Simulation summary

[r2SCAN meta-GGA] half-Heusler ScPtSn, (110) slab, 4.5 Å thick film: surface energy = 1.35 J/m²
[HISS] Cd1 Pb2 Se1 Te2 in C2/m, No. 12, (100) slab, 13.0 Å thick film (remark: doubtful: it includes the strain energy of another functional's geometry): surface energy = 0.23 J/m²
[PBEsol+SOC] PuPd2Si2 (plutonium palladium silicide) in I4/mmm, No. 139, (100) slab, 6.1 Å thick film (remark: not the ground state): surface energy = 1.74 J/m²
[r2SCAN meta-GGA] As2 Ga5 Sb1 Se3 in Pmm2, No. 25: cell volume per atom = 25.2 A^3/atom
[DFT (PBEsol)] K2Se5 in C2/m, (110) surface, 12.3 Å film: E_vac − E_CBM = 2.65 eV
[r2SCAN meta-GGA] C3 O1 Ti4 in R-3m, No. 166: cell volume per atom = 10.2 A^3/atom
[HSEsol] MgCu4P2 in P42/mnm, (001) surface, 9.3 Å film: work function φ = 5.12 eV
[MVS] YHf2N3 in P-3m1, (11-20) surface, 9.7 Å film: work function φ = 3.00 eV
[DFT-LDA] Rh-Pt-Ni-Al compound RhPtNiAl3 in P4mm, No. 99, Fe_Al defect (next to 5 Al, 4 Ni and 4 Pt), 1 out of 12: electronic DOS in a window of about ±0.4 eV centered on the Fermi energy = 0.510 states/eV per atom, spin polarization around the Fermi energy = -25.45 %, M_tot per cell = 3.049 μ_B, largest single-site spin moment (m_max) = 2.646 μ_B
[HISS] La2NiRuO6 in P21/c, (010) surface, 5.6 Å film (remark: doubtful: the run may have ended in a false, metastable or unconverged electronic or spin state): largest single-site spin moment (m_max) = 1.712 μ_B
[HSE06+D3] Hf2 Se5 Sn1 Te1 in Cm, No. 8, free-standing 2D crystal, 2L: calculated E_g (direct) = 1.183 eV
[mTASK] Mg3Ni2Ga in Fd-3m, neutral Mg-on-Ni antisite, 24-atom cell: electronic DOS in a window of about ±0.4 eV centered on the Fermi energy = 0.390 states/eV per atom
[DFT (PBEsol)] Mn2NiAl3 in P4/mmm: heat of formation = -0.38 eV/atom
[r2SCAN+rVV10] PtNi3O6 (platinum nickel oxide) in R3, No. 146: largest single-site spin moment (m_max) = 1.607 μ_B
[HSE03] Cd7 S4 Se3 in R3, No. 146: calculated largest energy gap near the Fermi level = 0.531 eV, calculated energy separation between the highest filled and lowest empty states = 0.531 eV
[HSE06 hybrid DFT] Zr2Nb, (100) film, about 8 Å thick, with V for the outermost Nb: calculated E_gap = 0.00 eV
[HSE06 hybrid DFT] NpPd2Ge2 (neptunium palladium germanide) in I4/mmm, No. 139, (100) slab, 8.2 Å thick film: electronic DOS in a window of about ±0.2 eV centered on the Fermi energy = 0.536 states/eV per atom, spin polarization around the Fermi energy = 17.01 %, largest single-site spin moment (m_max) = 3.887 μ_B
[r2SCAN meta-GGA] Co3Ge2 in R-3m, (10-11) surface, 8.3 Å film (remark: doubtful): work function φ = 4.64 eV
[rev-vdW-DF2] W-Ag compound W5Ag3 in Immm, No. 71, (100) slab, 5.0 Å thick film (remark: doubtful: the cell's symmetry or starting geometry may have kept it from a lower structure): work function φ = 4.33 eV
[DFT-LDA] Heusler NbNi2Ga in Fm-3m, No. 225, (110) slab, 8.4 Å thick film: electronic DOS in a window of about ±0.2 eV centered on the Fermi energy = 0.791 states/eV per atom
[r2SCAN meta-GGA] In4 Nb2 O16 P1 V1 in Imm2, No. 44: heat of formation = -2.33 eV/atom
[MS1] Sc-Pd-Ag compound Sc3Pd4Ag in R-3m, No. 166, W_Sc defect (8-fold site), 1 out of 12: electronic DOS in a window of about ±0.4 eV centered on the Fermi energy = 0.582 states/eV per atom
[DFT (PBEsol)] Ti3Cu4 in I4/mmm, Sc substituting for Ti (10-fold site), 1 in 15: electronic DOS in a window of about ±0.4 eV centered on the Fermi energy = 0.581 states/eV per atom, spin polarization around the Fermi energy = 1.88 %, M_tot per cell = 0.808 μ_B, largest single-site spin moment (m_max) = 0.158 μ_B
[SevenNet-l3i5 (machine-learned potential)] C4 Hf5 N2 Zr1 in C2/m, No. 12: v_t (polycrystal) = 3.470 km s⁻¹, elastic Debye temperature θ_D = 495.2 K